Simulation summary

Compound; Case; Method; Remark; Result
gas-phase reaction Ir(CH₃O)F₅ + CH₃OH → Ir(CH₃O)₂F₄ + HF; -; transition-state theory with Eckart tunneling on ωB97M-V//ωB97X-D3(BJ); "this method missed its lab check on rates; one step's saddle wasn't found in DFT; strong spin-orbit coupling is left out"; "common logarithm of the limiting high-pressure reaction probability per collision at 100 °C -11.8; common logarithm of the limiting high-pressure reaction probability per collision at 200 °C -10.2; common logarithm of the limiting high-pressure reaction probability per collision at 300 °C -9.1; common logarithm of the limiting high-pressure reaction probability per collision at 400 °C -8.3"
gas-phase reaction BBr₃ + (CH₃)₃CNH₂ → BBr₂NHC(CH₃)₃ + HBr; -; transition-state theory with Eckart tunneling on ωB97M-V//ωB97X-D3(BJ); "this method missed its lab check on rates; overstated, as the saddle lies below the reactants"; "common logarithm of the limiting high-pressure reaction probability per collision at 100 °C -3.5; common logarithm of the limiting high-pressure reaction probability per collision at 200 °C -4.1; common logarithm of the limiting high-pressure reaction probability per collision at 300 °C -4.5; common logarithm of the limiting high-pressure reaction probability per collision at 400 °C -4.7"
vapor-phase conversion of SiHCl(CH₃)₂ and SiH₄ into SiH₂ClCH₃ and SiH₃CH₃ by exchange of ligands; -; transition-state theory with Eckart tunneling on ωB97M-V//ωB97X-D3(BJ); not checked against measurements; "common logarithm of the limiting high-pressure reaction probability per collision at 100 °C -43.3; common logarithm of the limiting high-pressure reaction probability per collision at 200 °C -35.2; common logarithm of the limiting high-pressure reaction probability per collision at 300 °C -29.9; common logarithm of the limiting high-pressure reaction probability per collision at 400 °C -26.2"
the gas-phase reaction Mo(cyclo[CH2CHCHCHCHCHCH])(CO)2 + Si(CH3)(OSiH3)3 → Mo(cyclo[CH2CHCHCHCHCHCH])(Si(OSiH3)3)(CH3)(CO)2; "second reactant: a molecular model of a methyl; surface modeled: a low-k organosilicate"; transition-state theory with Eckart tunneling on ωB97M-V//ωB97X-D3(BJ); not checked against measurements; "common logarithm of the limiting high-pressure reaction probability per collision at 100 °C -10.8; common logarithm of the limiting high-pressure reaction probability per collision at 200 °C -10.3; common logarithm of the limiting high-pressure reaction probability per collision at 300 °C -9.9; common logarithm of the limiting high-pressure reaction probability per collision at 400 °C -9.6"
vapor-phase conversion of SiH₂ClCH₃ and AlH₃ into SiH₃Cl and AlH₂(CH₃) by exchange of ligands; -; transition-state theory with Eckart tunneling on ωB97M-V//ωB97X-D3(BJ); not checked against measurements; "common logarithm of the limiting high-pressure reaction probability per collision at 100 °C -16.5; common logarithm of the limiting high-pressure reaction probability per collision at 200 °C -14.0; common logarithm of the limiting high-pressure reaction probability per collision at 300 °C -12.4; common logarithm of the limiting high-pressure reaction probability per collision at 400 °C -11.2"
addition reaction WO₂Cl₂ + HCOOH → WO(HCOO)(OH)Cl₂ in the gas phase; -; transition-state theory with Eckart tunneling on ωB97M-V//ωB97X-D3(BJ); "not checked against measurements; part of the path wasn't followed, so the barrier may be higher; overstated, as the saddle lies below the reactants; may be far slower at low pressure"; "common logarithm of the limiting high-pressure reaction probability per collision at 100 °C -1.9; common logarithm of the limiting high-pressure reaction probability per collision at 200 °C -2.8; common logarithm of the limiting high-pressure reaction probability per collision at 300 °C -3.4; common logarithm of the limiting high-pressure reaction probability per collision at 400 °C -3.7"
formation of RuH(CH₂CHCH₂)₂(CH₃) from Ru(CH₂CHCH₂)₂ and CH₄ by gas-phase oxidative addition; -; transition-state theory with Eckart tunneling on ωB97M-V//ωB97X-D3(BJ); "this method missed its lab check on rates; may be far slower at low pressure"; "common logarithm of the limiting high-pressure reaction probability per collision at 100 °C -8.5; common logarithm of the limiting high-pressure reaction probability per collision at 200 °C -7.6; common logarithm of the limiting high-pressure reaction probability per collision at 300 °C -7.0; common logarithm of the limiting high-pressure reaction probability per collision at 400 °C -6.5"
gas-phase reaction SiH₃N(CH₃)₂ + (CH₃)₂NNH₂ → SiH₃NHN(CH₃)₂ + HN(CH₃)₂; -; transition-state theory with Eckart tunneling on ωB97M-V//ωB97X-D3(BJ); this method missed its lab check on rates; "common logarithm of the limiting high-pressure reaction probability per collision at 100 °C -19.4; common logarithm of the limiting high-pressure reaction probability per collision at 200 °C -16.9; common logarithm of the limiting high-pressure reaction probability per collision at 300 °C -15.1; common logarithm of the limiting high-pressure reaction probability per collision at 400 °C -13.9"
abstraction reaction SiH₃N(CH₃)₂ + O → SiH₃N(CH₂)(CH₃) + OH in the gas phase; -; transition-state theory with Eckart tunneling on ωB97M-V//ωB97X-D3(BJ); -; "common logarithm of the limiting high-pressure reaction probability per collision at 100 °C -2.3; common logarithm of the limiting high-pressure reaction probability per collision at 200 °C -2.4; common logarithm of the limiting high-pressure reaction probability per collision at 300 °C -2.4; common logarithm of the limiting high-pressure reaction probability per collision at 400 °C -2.5"
vapor-phase conversion of SnCl₂ and SiH₂Cl₂ into SnHCl and SiHCl₃ by exchange of ligands; -; transition-state theory with Eckart tunneling on ωB97M-V//ωB97X-D3(BJ); not checked against measurements; "common logarithm of the limiting high-pressure reaction probability per collision at 100 °C -14.6; common logarithm of the limiting high-pressure reaction probability per collision at 200 °C -12.7; common logarithm of the limiting high-pressure reaction probability per collision at 300 °C -11.4; common logarithm of the limiting high-pressure reaction probability per collision at 400 °C -10.5"
the gas-phase protolysis VCl4 + CH3OH → V(CH3O)Cl3 + HCl; -; transition-state theory with Eckart tunneling on ωB97M-V//ωB97X-D3(BJ); this method missed its lab check on rates; "common logarithm of the limiting high-pressure reaction probability per collision at 100 °C -6.5; common logarithm of the limiting high-pressure reaction probability per collision at 200 °C -6.1; common logarithm of the limiting high-pressure reaction probability per collision at 300 °C -5.7; common logarithm of the limiting high-pressure reaction probability per collision at 400 °C -5.4"
vapor-phase conversion of GeCl₃CH₃ and Al(CH₃)₃ into GeCl₂(CH₃)₂ and Al(CH₃)₂Cl by exchange of ligands; -; transition-state theory with Eckart tunneling on ωB97M-V//ωB97X-D3(BJ); not checked against measurements; "common logarithm of the limiting high-pressure reaction probability per collision at 100 °C -14.1; common logarithm of the limiting high-pressure reaction probability per collision at 200 °C -12.4; common logarithm of the limiting high-pressure reaction probability per collision at 300 °C -11.3; common logarithm of the limiting high-pressure reaction probability per collision at 400 °C -10.5"
gas-phase protonolysis of CpRh(butadiene) by HBr, giving Rh(CH₂CHCHCH₂)Br and CpH; -; transition-state theory with Eckart tunneling on ωB97M-V//ωB97X-D3(BJ); this method missed its lab check on rates; "common logarithm of the limiting high-pressure reaction probability per collision at 100 °C -15.9; common logarithm of the limiting high-pressure reaction probability per collision at 200 °C -13.5; common logarithm of the limiting high-pressure reaction probability per collision at 300 °C -11.9; common logarithm of the limiting high-pressure reaction probability per collision at 400 °C -10.8"
gas-phase abstraction Ir(acac)(CO)2 + O → Ir(CH3C(O)CHC(CH2)O)(CO)2 + OH; acac: acetylacetonate; transition-state theory with Eckart tunneling on ωB97M-V//ωB97X-D3(BJ); not checked against measurements; "common logarithm of the limiting high-pressure reaction probability per collision at 100 °C -5.5; common logarithm of the limiting high-pressure reaction probability per collision at 200 °C -5.1; common logarithm of the limiting high-pressure reaction probability per collision at 300 °C -4.8; common logarithm of the limiting high-pressure reaction probability per collision at 400 °C -4.5"
formation of Rh(SiH₃)₂Cl₃ from RhCl₃ and Si₂H₆ by gas-phase oxidative addition; -; transition-state theory with Eckart tunneling on ωB97M-V//ωB97X-D3(BJ); "this method missed its lab check on rates; in ωB97M-V at 300 °C it's limited by collisions, so only an upper bound; a ground state's spin is unsure; one step's saddle wasn't found in DFT; needs a change of spin, so may be far slower; overstated, as the saddle lies below the reactants; may be far slower at low pressure; a path in another spin may be far faster"; "log_10(reactive collisions/total collisions) at 100 °C for the triplet path in the high-P limit 0.0; log_10(reactive collisions/total collisions) at 200 °C for the triplet path in the high-P limit 0.0; log_10(reactive collisions/total collisions) at 300 °C for the triplet path in the high-P limit 0.0; log_10(reactive collisions/total collisions) at 400 °C for the triplet path in the high-P limit -0.1"
the gas-phase protolysis Sn(CH3)2(OH)2 + H2O → Sn(CH3)(OH)3 + CH4; -; transition-state theory with Eckart tunneling on ωB97M-V//ωB97X-D3(BJ); this method missed its lab check on rates; "common logarithm of the limiting high-pressure reaction probability per collision at 100 °C -22.3; common logarithm of the limiting high-pressure reaction probability per collision at 200 °C -18.8; common logarithm of the limiting high-pressure reaction probability per collision at 300 °C -16.4; common logarithm of the limiting high-pressure reaction probability per collision at 400 °C -14.7"